crystal; symmetry; system; theory; energy relative to the unstrained structure [meV atom⁻¹]; axial stress under uniaxial loading (tensile positive) [GPa]
FeCoNi; No. 156; uniaxial [0001] strain of +3%; SevenNet-l3i5 (machine-learned potential); 10.93; 10.92